| Formula | Symmetry | System | Theory | Remark | Result |
|---|---|---|---|---|---|
| zinc sulfide | #186 | wurtzite structure, in tension along [0001], other stresses relaxed | DFT (r2SCAN) | - | initial modulus of elasticity 130 GPa |
| (100)-cut slab of B1-ZnO (Fm-3m) with 8 cationic layers and vacuum on both sides | - | 2×2 cell, with 2 H2O taken up on each face per 36 Å² cell | LDA on r²SCAN+rVV10 geometries | the same calculation in r2SCAN+rVV10 missed its lab check | γ_surf (mean of both faces, relative to the crystal and free H2O at 0 K) 0.05 J/m²; adsorption energy per H2O relative to the bare film (negative if favorable) -1.044 eV |
| diffusion of the pair of substitutional P and a vacancy on Si sites along the (011) twin boundary in C54 TiSi2 | - | with a the shortest axis and c the longest | DFT (r2SCAN) | not checked against measurements | E_segr vs the same defect in bulk TiSi2 (<0 = bound) -0.44 eV |
| zinc-blende phase of Al0.67Sc0.33N in which silicon substitutes for 8.33% of the cations and carbon for 8.33% of the anions | - | stress-free, one quasi-random Al28Sc16Si4C4N44 cell | r²SCAN+rVV10 | - | effective coordination number of Al 4.0; mean bond length around Al 1.917 Å; effective coordination number of Sc 4.0; mean bond length around Sc 2.078 Å; effective coordination number of Si 4.0; mean bond length around Si 1.827 Å |
| interface-adjacent H interstitial in the SiO2/GaN(1-100) heterostructure | - | 3.3 Å into the amorphous SiO2 from interface 1, bonded to 1 O at charge +1, bonded to 1 Si at charge -1 | HISS | one site in one model; one charge is only metastable; its depth differs with its charge; the same calculation in HSE06 missed its lab check | thermodynamic charge transition level ε(+1/0) referenced to the GaN valence band maximum 5.11 eV |
| monoclinic zirconia | - | complex of O-site N and Zr-site Ge (N_O–Ge_Zr), charge +4, at a 3-fold site of O, C1 symmetry, local vibrational mode: the highest of 2, mainly a stretch of O-N | HSE06 at r²SCAN's lattice | its lab check passed, but had no case like this | harmonic vibrational frequency 1355 1/cm |
| a-GaZnO (Ga:Zn = 1:5) | - | Zn atom (bonded to 4 O; 2.78 Å from the defect) at interstitial H (charge -1; as a hydroxyl; nearest metals Ga at 2.4 Å, Zn at 2.6 Å, Zn at 2.7 Å, Zn at 2.8 Å and Zn at 2.8 Å) | LAK on r²SCAN geometries | such values missed their lab check; a learned potential made the glass; metals trap two of the electrons, and in HSE06 such forms are almost never as stable as charge +1; includes a lasting rearrangement of the glass | QCC C_Q for Zn-67 28.0 MHz |
| 4H-silicon carbide | #186 | complex of C-site S and C-site B (S_C–B_C), 4H polytype, charge +1, on the C site with 4 Si at 1.89 Å and the C site with 4 Si at 1.88 to 1.90 Å, atom: Si with 2 C at 1.85 Å, 1 B at 1.87 Å and 1 S at 2.20 Å, 1.9 Å from the defect | HSE06 ΔSCF on r²SCAN geometries | such values missed their lab check; the frozen core may make Si's shifts 10 to 20% too large | Si 2p BE shift referenced to the same crystallographic site in the pristine host 0.21 eV; Si 2p core-level shift with respect to the site-averaged pristine bulk value 0.19 eV |
| Nb on Ti's site in amorphous Ti38B25N37 | - | mean over sites | PBEsol on r²SCAN geometries | not checked against measurements; a learned potential made the glass | site-substitution energy against elemental bulk Nb and Ti 1.07 eV |
| hydroxylated α-cristobalite SiO2(101) (single silanols, 4.9 OH/nm²) | - | band of the C-H stretch of CH2 bonded to C and N (the 3rd highest in wavenumber of 3 such; 2 modes per cell) at the reacting site after the step O-H* + SiMe3(NC4H8) → O-SiMe2(NC4H8)* + CH4, 1.6 nm² cell | r²SCAN+rVV10 | such values missed their lab check in r2SCAN+rVV10; the product may have lower forms | intensity-weighted average harmonic wavenumber 2960 1/cm; Morse-estimated fundamental ν01 2828 1/cm; harmonic wavenumber ν̃ of the deuterated analogue (D instead of H) 2160 1/cm |
| H_i near the SiO2/Si(001) interface at a biaxial strain of ε = −1.5% | - | 1.4 Å into the amorphous SiO2 from interface 1, bonded to 1 Si at charge +1, bonded to 1 O at charge -1 | hybrid DFT (HSE06) | one site in one model; one charge is only metastable; its rebonding leaves an atom further out short of a bond; the H stays a proton, with its electrons on the stack's own atoms; this method missed its lab check | configuration-coordinate difference ΔQ between the 0 and -1 charge states 4.4 amu^½ Å |
| interstitial Al in amorphous Y2Si2O7 | - | charge +3, mean over cells | DFT (r2SCAN) | not checked against measurements; a learned potential made the glass; a lower path may be missing | barrier to diffuse 10 Å from its lowest-energy site 3.41 eV |
| rock-salt CaO with 1 Sr for Ca in 16 formula units | - | stress-free, space group Im-3m | HSE06 on r²SCAN+rVV10 geometries | not checked against measurements | calculated Eg 5.29 eV |
| bare W(110) | - | O atom (bonded to C) of intact adsorbed tricarbonyl(1,3-cyclohexadiene)ruthenium, coverage 0.88 per nm² | r²SCAN ΔSCF on r²SCAN+rVV10 geometries | not checked against measurements; partly dissociated, with a bond stretched by over 18% | initial-state part of the O 1s shift (relative to O bonded to C in gaseous Ru(chd)(CO)3, after adding the adsorbate-free surface's work function) 0.39 eV |
| the gas-phase ligand exchange SiH2I2 + Si(CH3)3(N(CH3)2) → SiH2IN(CH3)2 + SiI(CH3)3 | - | - | ωB97X-D3(BJ) | - | d(Si–N) of the new bond in the first product 1.70 Å; Mayer's bond order for the new silicon-nitrogen bond in the first-listed product 1.20; net atomic charge of Si in the first product by Hirshfeld partitioning 0.32 e; d(Si–I) of the new bond in the second product 2.45 Å; Mayer bond order between the newly bonded Si and I atoms in the second product 1.06; Hirshfeld (stockholder) charge on the second product's Si atom 0.35 e |
| gaseous Mo(CO)2(PF3) | - | name: dicarbonyl(trifluorophosphine)molybdenum | G0W0@ωB97X-D3(BJ)//ωB97X-D3(BJ) | not checked against measurements | electron binding energy of occupied level 1, numbered downward from the highest with degenerate levels taken together 8.2 eV; electron binding energy of occupied level 2, numbered downward from the highest with degenerate levels taken together 8.5 eV; electron binding energy of occupied level 3, numbered downward from the highest with degenerate levels taken together 12.6 eV; electron binding energy of occupied level 4, numbered downward from the highest with degenerate levels taken together 14.3 eV; electron binding energy of occupied level 5, numbered downward from the highest with degenerate levels taken together 14.8 eV; electron binding energy of occupied level 6, numbered downward from the highest with degenerate levels taken together 14.9 eV |
| a-InZnO (In:Zn = 1:2) | - | Zn atom (bonded to 4 O; 3.44 Å from the defect) at an O vacancy with one H 2.9 Å away (charge -1; as H on metal; the missing O was bonded to 4 Zn; the metals nearest to the vacant site are Zn at 1.5 Å, Zn at 1.6 Å, Zn at 1.8 Å, Zn at 2.3 Å and Zn at 3.2 Å) | HSE06 on r²SCAN geometries | such values missed their lab check; a learned potential made the glass; it may ionize in a larger cell; metals trap two of the electrons, and in HSE06 such forms are almost never as stable as charge +1 | QCC C_Q for Zn-67 -6.4 MHz |
| adsorbed niobium cluster of 6 atoms on clean monoclinic HfO2(-111) | - | lowest form found, unreacted with the surface | r²SCAN+rVV10 | this method missed its lab check; rests on an intact structure that is metastable against reacting with the surface | island binding energy per atom with respect to well-separated adatoms (> 0 if bound) 2.17 eV; single-atom removal energy, referenced to an isolated adatom on the surface 2.74 eV |
| Zn2SnO4 (P4122) with Hf on 6.25% of the Zn sites (1.5×10²¹ cm⁻³) | - | periodic array of neutral dopants, site beside 6 O, at the undoped r2SCAN lattice, site symmetry 2, no spin-orbit coupling | DFT (r2SCAN) | the same calculation in HSE06 missed its lab check; another form is close in energy, and other methods may prefer it | calculated ΔEg (undoped host, same electron density, jellium background) -0.042 eV; optical band gap widening (undoped host, same electron concentration, jellium background) 1.892 eV; optical mass m_opt with the donors replaced by host atoms and jellium at the same free-electron count 0.586 m_e; bare plasma frequency ωp of the dopant-free host with equally many electrons in jellium 2.70 eV |
| amorphous Ga2O3 | - | O atom (bonded to 3 Ga; 2.98 Å from the defect) at an O vacancy (charge +2; the missing O was bonded to 3 Ga; nearest metals Ga at 1.6 Å, Ga at 2.1 Å, Ga at 2.2 Å, Ga at 3.1 Å and Ga at 3.3 Å) | HSE06 on r²SCAN geometries | such values missed their lab check; a learned potential made the glass; includes a lasting rearrangement of the glass | ¹⁷O quadrupolar coupling constant C_Q 6.02 MHz |
| Zn-substituted polar orthorhombic Hf0.5Zr0.5O2 with Zn on 3.12% of cation sites and 1.56% of the O sites vacant to compensate it | - | (001) film at +2% biaxial strain, one quasi-random Zr16Hf15ZnO63 cell | r²SCAN+rVV10 | - | mean atomic charge of O from Bader analysis -1.35 e |
| ZrSSe/HfSe2 heterobilayer (ZrSSe on top, ordered Se-Zr-S from the bottom) under interlayer sliding from AbC AcB to AbC BaC stacking | - | sites lettered from the bottom, anions in capitals, strained to a common lattice | rev-vdW-DF2 | not checked against measurements; sensitive to the choice of valence shells | Eb (AbC BaC stacking) 18.76 meV/Å^2; energy barrier to interlayer sliding away from AbC BaC stacking 13.51 meV per unit cell; energy barrier per unit area for interlayer sliding away from AbC BaC stacking 1.125 meV/Å^2; energy barrier to interlayer sliding away from AbC AcB stacking 13.37 meV per unit cell; peak interlayer shear stress (AbC BaC start) 264 MPa |
| CHOH* → HCO* + H* on Ir(100) | - | - | harmonic transition-state theory on r²SCAN+rVV10//rev-vdW-DF2 | the same calculation in rev-vdW-DF2 missed its lab check on barriers | lg(k_fwd/s⁻¹) at 200 °C 9.3; lg(k_fwd/s⁻¹) at 300 °C 10.0; lg(k_fwd/s⁻¹) at 400 °C 10.5; log10 of the reverse rate coefficient in s⁻¹ per surface site at 300 °C, for unit coverages of the reacting species 3.4 |
| dinickel silicide | #62 | solute Hf atoms, rich limits set by the pure elements or spontaneous vacancies, ignoring other compounds | RPBE on r²SCAN geometries | the same calculation in r2SCAN missed its lab check | Q (V_Ni mechanism, equilibrium, Ni-rich, from the most stable site) 3.83 eV; equilibrium activation energy Q for diffusion via Ni vacancies in the Si-rich limit, measured from its lowest-energy site 1.75 eV |